DFT results

C3Si (space group #115), +2% (001) biaxial strain by PBEsol => unit cell dimension a 2.838 Å, c-axis lattice parameter 4.062 Å, density ρ 3.254 g/cm^3, mean nearest-neighbor separation 1.705 Å, shortest center-to-vertex distance in the Si coordination polyhedron 1.838 Å, longest center-to-vertex distance in the Si coordination polyhedron 1.838 Å
Mg3Pb5S7Se (space group #160), +1.6% (0001) biaxial strain by r2SCAN => unit cell dimension a 4.076 Å, c-axis lattice parameter 79.82 Å, density ρ 6.127 g/cm^3, mean nearest-neighbor separation 2.851 Å, shortest center-to-vertex distance in the Mg coordination polyhedron 2.699 Å, longest center-to-vertex distance in the Mg coordination polyhedron 2.788 Å
strontium lanthanum gallate (SrLaGaO4) (space group #107) by PBEsol => unit cell dimension a 3.841 Å, c-axis lattice parameter 12.49 Å, density ρ 6.493 g/cm^3, mean nearest-neighbor separation 2.104 Å, shortest center-to-vertex distance in the O coordination polyhedron 1.926 Å, longest center-to-vertex distance in the O coordination polyhedron 2.405 Å; vs expt.: SrLaGaO4 (K2NiF4 type, I4/mmm): density 6.388 g/cm³
GeSi4C5 (space group #156), +0.5% (0001) biaxial strain by PBEsol => unit cell dimension a 3.125 Å, c-axis lattice parameter 12.71 Å, density ρ 3.785 g/cm^3, mean nearest-neighbor separation 1.896 Å, shortest center-to-vertex distance in the C coordination polyhedron 1.885 Å, longest center-to-vertex distance in the C coordination polyhedron 1.989 Å
silicon (Si) by PBEsol => unit cell dimension a 5.440 Å, density ρ 2.317 g/cm^3, mean nearest-neighbor separation 2.356 Å; vs expt.: a = 5.43 Å (face-centred cubic), density 2.33 g/cm³ (bulk)
PtNiSi2 (space group #31), uniaxial strain ε = +0.5% along [010] by PBEsol => unit cell dimension a 3.466 Å, b lattice parameter 5.386 Å, c-axis lattice parameter 5.770 Å, density ρ 9.555 g/cm^3, mean nearest-neighbor separation 2.345 Å, shortest center-to-vertex distance in the Pt coordination polyhedron 2.345 Å
Mg4H7F (space group Amm2), -1.5% uniaxial strain along [010] by PBEsol => unit cell dimension a 6.050 Å, b lattice parameter 6.236 Å, c-axis lattice parameter 6.392 Å, density ρ 1.698 g/cm^3, mean nearest-neighbor separation 1.918 Å, shortest center-to-vertex distance in the H coordination polyhedron 1.903 Å
InSn (space group #67), at 1.5 gigapascals by PBE => unit cell dimension a 4.550 Å, b lattice parameter 4.548 Å, c-axis lattice parameter 10.43 Å, density ρ 7.189 g/cm^3, mean nearest-neighbor separation 3.217 Å, shortest center-to-vertex distance in the In coordination polyhedron 3.217 Å
Mg4SnSiO8 (space group #216) by PBE => unit cell dimension a 8.433 Å, density ρ 4.120 g/cm^3, mean nearest-neighbor separation 1.887 Å, shortest center-to-vertex distance in the Sn coordination polyhedron 1.959 Å, longest center-to-vertex distance in the Sn coordination polyhedron 1.959 Å
Hf3TiN4 (space group Pm-3m) by r2SCAN => unit cell dimension a 4.460 Å, density ρ 11.97 g/cm^3, mean nearest-neighbor separation 2.230 Å, shortest center-to-vertex distance in the Ti coordination polyhedron 2.230 Å, longest center-to-vertex distance in the Ti coordination polyhedron 2.230 Å
Al8NAs4Sb3 (space group #156), at 1.5 gigapascals by PBEsol => unit cell dimension a 4.004 Å, c-axis lattice parameter 26.49 Å, density ρ 4.041 g/cm^3, mean nearest-neighbor separation 2.395 Å, shortest center-to-vertex distance in the Al coordination polyhedron 1.851 Å, longest center-to-vertex distance in the Al coordination polyhedron 2.656 Å
CsTiBr3 (space group #194), +2% (0001) biaxial strain by PBEsol => unit cell dimension a 7.845 Å, c-axis lattice parameter 5.796 Å, density ρ 4.521 g/cm^3, mean nearest-neighbor separation 2.854 Å, shortest center-to-vertex distance in the Br coordination polyhedron 2.638 Å, longest center-to-vertex distance in the Br coordination polyhedron 2.638 Å; vs expt.: unstrained CsTiBr3 (hexagonal, P63/mmc): a = 7.64, c = 6.16 Å
Ta3B2Si (space group #164), uniaxial strain ε = +2.4% along [0001] by LDA => unit cell dimension a 3.213 Å, c-axis lattice parameter 8.949 Å, density ρ 12.29 g/cm^3, mean nearest-neighbor separation 2.304 Å, shortest center-to-vertex distance in the Ta coordination polyhedron 2.217 Å, longest center-to-vertex distance in the Ta coordination polyhedron 2.287 Å
BaFe2S4 (space group #87) by LDA => unit cell dimension a 7.272 Å, c-axis lattice parameter 4.954 Å, density ρ 4.782 g/cm^3, mean nearest-neighbor separation 2.246 Å, shortest center-to-vertex distance in the Fe coordination polyhedron 2.090 Å, longest center-to-vertex distance in the Fe coordination polyhedron 2.090 Å
Mg4SSe3 (space group #6), uniaxial strain ε = -2.4% along [001] by PBEsol => unit cell dimension a 6.729 Å, b lattice parameter 4.216 Å, c-axis lattice parameter 7.053 Å, density ρ 3.039 g/cm^3, mean nearest-neighbor separation 2.503 Å, shortest center-to-vertex distance in the Se coordination polyhedron 2.543 Å
cubic aluminum nitride (space group #216), at 3 gigapascals by r2SCAN => unit cell dimension a 4.347 Å, density ρ 3.314 g/cm^3, mean nearest-neighbor separation 1.882 Å, Al-site bond length averaged over the 4 nearest neighbours 1.882 Å; vs expt.: AlN (2H, P63mc) at ambient pressure: density 3.26 g/cm³; AlN (zincblende, F-43m) at ambient pressure: a = 4.38 Å
VReS2Te2 (space group #187), +2% (0001) biaxial strain by PBE+D3(BJ) => unit cell dimension a 3.326 Å, c-axis lattice parameter 12.11 Å, density ρ 7.964 g/cm^3, mean nearest-neighbor separation 2.546 Å, shortest center-to-vertex distance in the V coordination polyhedron 2.383 Å, longest center-to-vertex distance in the V coordination polyhedron 2.383 Å
Ni2GeSi (space group P21/m) by PBEsol => unit cell dimension a 5.224 Å, b lattice parameter 3.377 Å, c-axis lattice parameter 5.659 Å, density ρ 7.254 g/cm^3, mean nearest-neighbor separation 2.292 Å, conventional unit cell angle β 90.08 °
HfNb2WN4 (space group #25) by PBEsol => unit cell dimension a 2.957 Å, b lattice parameter 5.562 Å, c-axis lattice parameter 5.107 Å, density ρ 11.95 g/cm^3, mean nearest-neighbor separation 2.170 Å, shortest center-to-vertex distance in the Nb coordination polyhedron 2.182 Å
MoSeTe, isolated sheet by PBEsol => unit cell dimension a 3.305 Å, b lattice parameter 5.999 Å, mean nearest-neighbor separation 2.615 Å, separation of the outermost nuclei along the surface normal 4.178 Å, shortest center-to-vertex distance in the Se coordination polyhedron 2.571 Å, longest center-to-vertex distance in the Se coordination polyhedron 2.612 Å
Ca2F3Cl (space group #160), at 4 gigapascals by PBE => unit cell dimension a 3.826 Å, c-axis lattice parameter 23.03 Å, density ρ 2.946 g/cm^3, mean nearest-neighbor separation 2.346 Å, shortest center-to-vertex distance in the Ca coordination polyhedron 2.235 Å, longest center-to-vertex distance in the Ca coordination polyhedron 2.506 Å
HfZrVN3 (space group #44), -1% (001) biaxial strain by PBEsol => unit cell dimension a 3.086 Å, b lattice parameter 4.388 Å, c-axis lattice parameter 9.388 Å, density ρ 9.476 g/cm^3, mean nearest-neighbor separation 2.162 Å, shortest center-to-vertex distance in the N coordination polyhedron 2.145 Å
GaAl2N3 (space group #156), -1% (0001) biaxial strain by PBE => unit cell dimension a 3.126 Å, c-axis lattice parameter 15.37 Å, density ρ 4.230 g/cm^3, mean nearest-neighbor separation 1.910 Å, shortest center-to-vertex distance in the Ga coordination polyhedron 1.929 Å, longest center-to-vertex distance in the Ga coordination polyhedron 1.984 Å
Hf3ZrTi2N6 (space group #2), +0.8% (001) biaxial strain by r2SCAN => unit cell dimension a 3.177 Å, b lattice parameter 5.489 Å, c-axis lattice parameter 8.292 Å, density ρ 10.00 g/cm^3, mean nearest-neighbor separation 2.207 Å, shortest center-to-vertex distance in the N coordination polyhedron 2.178 Å
ScInAl4N6 (space group #8), -0.75% (010) biaxial strain by PBEsol => unit cell dimension a 5.589 Å, b lattice parameter 9.855 Å, c-axis lattice parameter 5.074 Å, density ρ 4.180 g/cm^3, mean nearest-neighbor separation 1.928 Å, shortest center-to-vertex distance in the N coordination polyhedron 1.882 Å
SbNbP2Cl2 (space group #187) by PBE+D3(BJ) => unit cell dimension a 3.701 Å, c-axis lattice parameter 11.98 Å, density ρ 4.060 g/cm^3, mean nearest-neighbor separation 2.652 Å, shortest center-to-vertex distance in the Cl coordination polyhedron 2.909 Å, longest center-to-vertex distance in the Cl coordination polyhedron 2.909 Å
Pt3In5Al (space group P3m1), -1% uniaxial strain along [0001] by PBEsol => unit cell dimension a 4.431 Å, c-axis lattice parameter 11.02 Å, density ρ 10.51 g/cm^3, mean nearest-neighbor separation 2.688 Å, shortest center-to-vertex distance in the Al coordination polyhedron 2.613 Å, longest center-to-vertex distance in the Al coordination polyhedron 2.694 Å
sodium yttrium fluoride (NaYF4) (space group #166), at 2.5 gigapascals by LDA => unit cell dimension a 3.806 Å, c-axis lattice parameter 17.80 Å, density ρ 4.191 g/cm^3, mean nearest-neighbor separation 2.202 Å, shortest center-to-vertex distance in the F coordination polyhedron 2.107 Å, longest center-to-vertex distance in the F coordination polyhedron 2.694 Å; vs expt.: NaYF4 (β, fluorite structure, Fm-3m) at ambient pressure: density 3.87 g/cm³ (298 K)
Ag4PdCuSn2 (space group Pm), -0.75% biaxial strain in the (001) plane by PBEsol => unit cell dimension a 4.951 Å, b lattice parameter 4.615 Å, c-axis lattice parameter 5.914 Å, density ρ 10.31 g/cm^3, mean nearest-neighbor separation 2.799 Å, shortest center-to-vertex distance in the Sn coordination polyhedron 2.796 Å
Ta2NbN3 (space group #143), uniaxial strain ε = -2.4% along [11-20] by r2SCAN => unit cell dimension a 5.218 Å, c-axis lattice parameter 5.844 Å, density ρ 12.17 g/cm^3, mean nearest-neighbor separation 2.071 Å, shortest center-to-vertex distance in the Nb coordination polyhedron 2.027 Å, longest center-to-vertex distance in the Nb coordination polyhedron 2.186 Å
PbZnS2 (space group #187), at 1.5 gigapascals by rev-vdW-DF2 => unit cell dimension a 3.852 Å, c-axis lattice parameter 16.35 Å, density ρ 5.322 g/cm^3, mean nearest-neighbor separation 2.454 Å, shortest center-to-vertex distance in the Zn coordination polyhedron 2.231 Å, longest center-to-vertex distance in the Zn coordination polyhedron 2.231 Å
NaTlMnO4 (space group #63) by PBE+U => unit cell dimension a 5.911 Å, b lattice parameter 9.577 Å, c-axis lattice parameter 7.068 Å